DFT (r2SCAN) predicts that FeCoAs4 in P2/m has a minimum Fe–As interatomic distance of 2.34 Å and a minimum Co–As interatomic distance of 2.38 Å.
DFT (r2SCAN) predicts that LaCuGa4 in Cmcm has a minimum Cu–Ga interatomic distance of 2.40 Å, a d_NN(Ga–Ga) of 2.61 Å and a minimum La–Ga interatomic distance of 3.02 Å.
DFT (r2SCAN) predicts that Sr3Pd3In8 in Immm has a minimum Pd–In interatomic distance of 2.74 Å, a minimum Sr–Pd interatomic distance of 3.24 Å and a minimum Sr–In interatomic distance of 3.40 Å.
DFT (r2SCAN) predicts that La4NiIr in C2/m has a minimum La–Ir interatomic distance of 2.85 Å and a minimum La–Ni interatomic distance of 2.85 Å.
DFT (r2SCAN) gives CrMn5Fe2 in I4/mmm a minimum Cr–Mn interatomic distance of 2.62 Å, a minimum Mn–Fe interatomic distance of 2.62 Å and a d_NN(Mn–Mn) of 2.62 Å.
r2SCAN+rVV10 gives CsAg2PSe4 in I222 a minimum P–Se interatomic distance of 2.22 Å, a minimum Ag–Se interatomic distance of 2.54 Å and a minimum Cs–Se interatomic distance of 3.53 Å.
DFT (r2SCAN) predicts that Cs4PaO5 in P-1 has a minimum Pa–O interatomic distance of 2.07 Å and a minimum Cs–O interatomic distance of 2.87 Å.
DFT (r2SCAN) predicts that Ti4CrBi2 in I4/mcm has a minimum Ti–Cr interatomic distance of 2.53 Å and a minimum Ti–Bi interatomic distance of 2.90 Å.